DFT results

r2SCAN gives a Zn atom (neighbours O at 1.86, 1.95 and 2.10 Å; H at 1.69 Å; nearest metal Zn at 2.70 Å; 1.69 Å from the defect) at an O vacancy holding one H (charge 0; as H on metal; the missing O was bonded to 1 In and 3 Zn; nearest metals Zn at 1.9 Å, Zn at 2.1 Å, Zn at 2.3 Å, In at 2.5 Å and Ga at 3.7 Å) in InGaZnO4 (amorphous, quench rate = 270 K/ps) (remark: not checked against measurements; a learned potential made the glass; the structure isn't a minimum in HSE06; the isotropic part lacks core polarization; this form is never the stable one in HSE06) an isotropic HFCC of ⁶⁷Zn of 15.5 MHz, a ⁶⁷Zn hyperfine coupling Axx (smallest-magnitude principal value) of 14.3 MHz, a ⁶⁷Zn hyperfine coupling Ayy (intermediate-magnitude principal value) of 14.6 MHz and a ⁶⁷Zn hyperfine tensor eigenvalue of greatest magnitude of 17.6 MHz.